DFT results

hafnium tantalum vanadium nitride HfTa₂V₃N₆ (space group P-6m2)
functional: OFR2
calculated band gap: 0.0 eV